Calculated properties

1. Mg12PdIn3 [P4/mmm, no. 123], neutral Va_Mg (site 2 of 5), 32-atom cell, from the pure elements: GGA-PBEsol formation energy 0.80 eV
2. YIn6GaN8 [P-42m, no. 111], neutral Y_In (site 2 of 3), 32-atom cell, from the pure elements: HSE06 hybrid DFT (remark: doubtful: it includes the strain energy of another functional's geometry) formation energy -2.99 eV
3. Ti2Ir [I4/mmm], neutral Ti vacancy, 27-atom cell, Ir-rich: DFT-LDA (remark: doubtful: it includes the strain energy of another functional's geometry) formation energy 3.17 eV
4. CoPtNi2Al4 [I4/mmm], neutral Al vacancy, 32-atom cell, from the pure elements: DFT-LDA (remark: doubtful: it includes the strain energy of another functional's geometry) formation energy 2.53 eV